Within vdW-DF-C09, Mg2Cd2S3Te in R3m is found to have a volume of 26.2 Å³/atom.
K2TeF2Cl4 in I4/mmm, tetragonal was studied in r²SCAN, where its volume equals 25.5 Å³/atom.
Within rVV10, CTe2 in P42/mnm (at 1.5 GPa) is found to have a volume of 31.4 Å³/atom.
Tl3AgAu2Ca3 in P-62m, hexagonal was studied in r²SCAN, where its volume equals 24.6 Å³/atom.
NaFr3BrCl3 in Amm2, orthorhombic was studied in mBEEF, where its volume equals 41.7 Å³/atom.
Within r²SCAN, ZnHg2MgTe4 in Pmm2, orthorhombic (uniaxial strain ε = -1% along [001]) is found to have a volume of 33.1 Å³/atom.
Within GGA-PBEsol, Al2Cr5CN2 in R-3m, rhombohedral (remark: not the ground state) is found to have a volume of 10.3 Å³/atom.
KAsZr2O6 in Amm2, orthorhombic (6 GPa) was studied in GGA-PBEsol, where its volume equals 13.5 Å³/atom.
Within r²SCAN+rVV10, GeSSe in Ima2, orthorhombic is found to have a volume of 27.7 Å³/atom.
Within GGA-PBEsol, PbMgS2 in R-3m (at 1.5 GPa) is found to have a volume of 21.0 Å³/atom.
Within SevenNet-0+D3(BJ) (machine-learned potential), Pt5S8Se2 in P-3m1, trigonal (0.5 GPa) is found to have a volume of 17.9 Å³/atom.
MoV3Nb2 in R-3m, rhombohedral was studied in r²SCAN, where its volume equals 15.6 Å³/atom.
Within DFT-LDA, AgAuO2 in R-3m, rhombohedral is found to have a volume of 14.6 Å³/atom.
ZnCuPdLa in R3m, rhombohedral ((0001)-plane biaxial strain: -1%) was studied in r²SCAN+rVV10, where its volume equals 19.5 Å³/atom.
Within PET-MAD-S 1.6 (machine-learned potential), Zn4BeS3Se2 in I-4m2, tetragonal is found to have a volume of 19.7 Å³/atom.
Ir8Fe in I4/mmm was studied in PET-OMat-S (machine-learned potential), where its volume equals 14.1 Å³/atom.